Computed values

Gd3Ni2Au (No. 62) by PBE+U -> a 21.85 angstrom, lattice constant b 4.322 angstrom, lattice constant c 5.650 angstrom
Co2PtNi (No. 123) by SOGGA11 -> total magnetic moment per atom 1.2 μB/atom
MgLa2FeO6 (R-3) by HSE06 (remark: doubtful) -> calculated electronic band gap 3.1 eV
Y2S2Se (No. 71) by HSE06 -> average volume per atom 28 Å^3/atom
MoRu3Ni2 (Amm2) by r2SCAN -> average volume per atom 13 Å^3/atom
Cu5CoAl4 (No. 123) by PET-OMat-S (machine-learned potential) -> lowest zone-centre optic mode frequency (negative when imaginary) 75.50 cm⁻¹
B2 VRu by PBEsol -> enthalpy of formation -0.2 eV atom⁻¹
RbLiRhF6 (No. 149) by AM05 -> average volume per atom 17 Å^3/atom
ReSTe (No. 187) by PBEsol -> N(E) within ~0.2 eV of E_F 0.848 states/eV per atom
Sc2PtCoGa4 (Amm2) by SG4 -> average volume per atom 16 Å^3/atom
SrMgIn2Ga2 (No. 164) by PBEsol -> enthalpy of formation -0.3 eV atom⁻¹
BaSc2FeO6 (No. 148) by PBEsol -> N(E) within ~0.2 eV of E_F 0.542 states/eV per atom, spin polarization near the Fermi level -100 %, maximum spin magnetic moment on a single atom 1.697 Bohr magnetons
Co3Al2Se6 (No. 146), up-up-down spin configuration by PBEsol -> total magnetic moment per atom 0.2 μB/atom
In2PAs (No. 164), 12% unlike-species pairs, P-3m1 ordering by SCAN+rVV10 -> N(E) within ~0.4 eV of E_F 0.345 states/eV per atom
Pb4CdS4Te (I4/m) by r2SCAN -> average electron effective mass 0.23 m_e
Pb2TiSiO6 (No. 123) by MACE-MPA-0 (machine-learned potential) -> lowest zone-centre optic mode frequency (negative when imaginary) -314.9 cm⁻¹
B7P3As2Sb2 (No. 160) by PBEsol (remark: doubtful: the gap is so narrow that the bands may be crossed or inverted) -> calculated electronic band gap 0.1 eV
InGaAs2 (P3m1), +2.4% biaxial strain in the (10-10) plane by r2SCAN -> lattice constant c 21.10 angstrom, crystal density 5.244 g/cm³, avg. NN distance r_NN 2.553 angstrom, shortest In–neighbor distance in the first coordination shell 2.608 angstrom, largest In–ligand distance in the first coordination shell 2.694 angstrom, out-of-plane strain normal to (10-10) -1.435 %
Nb3Cu (No. 223), at the lattice parameters of Nb3Au by PET-OMat-S (machine-learned potential) -> longitudinal sound speed in the polycrystalline material 4.934 km s⁻¹, transverse acoustic velocity v_T in polycrystalline form 2.480 km s⁻¹, θ_D from elastic constants 315.9 K
Sr2GeS3 (No. 15), at the lattice parameters of Sr2SnS3 by r2SCAN (remark: doubtful) -> hole effective mass (harmonic mean over directions) 1.776 m_e
α-NiMoO4 (No. 12), ε_biax = +1.6% in the (001) plane by HSE06 (remark: doubtful) -> average electron effective mass 3.87 m_e
orthorhombic BaSi2 (Pnma), +1.2% biaxial strain in the (100) plane by r²SCANh -> calculated electronic band gap 1.5 eV [observed: unstrained BaSi2 (Pnma): band gap 1.3 eV]
TaW3Cu2 (No. 65), -3% axial strain in the [010] direction by PET-MAD-S 1.6 (machine-learned potential) -> average volume per atom 15 Å^3/atom
CsSrH3 (Pm-3m), +2% uniaxial strain along [001] by LDA -> average volume per atom 21 Å^3/atom